Simulation summary

Crystal  Space group  System  Functional  Remark  Result
RuPdGa2  Cmmm  -  PBEsol  -  volume 14 Å³/atom
tetragonal CaTaIr  No. 129  (101) facet, 15.0 Å thick layer  vdW-DF-C09  doubtful: it includes the strain energy of another functional's geometry  specific surface energy 1.9 J m⁻²
PdNi4Cu4  I4/mmm  (001) surface, 5.3 Å film  MACE-MPA-0 (machine-learned potential)  -  specific surface energy 1.8 J m⁻²
trigonal Au5In2Sb2  No. 164  (11-20) facet, 4.1 Å thick layer  r²SCAN  -  work function Φ 4.7 eV
trigonal TiMo3Se2Te6  No. 156  Cl atom occupying a Te lattice site (site 1 of 6), 1 in every 18 substituted  HSE06  doubtful: a missing or small moment may come from starting with too little spin, or none  DOS within ~0.4 eV of E_F 0.303 states/eV per atom
tetragonal SrGaSi  No. 109  Ba atom occupying a Sr lattice site, 1 in every 10 substituted  r²SCAN+SOC  doubtful: it includes the strain energy of another functional's geometry  ΔE_sub 0.3 eV
monoclinic TiAgIn  No. 12  (001) facet, 9.6 Å thick layer  BEEF-vdW  doubtful: a label or description may not fit the structure that was computed  total magnetic moment per atom 0.4 μB/atom
UCuAs2  P4/nmm  (100) surface, 5.9 Å film  PBEsol  -  specific surface energy 1.5 J m⁻²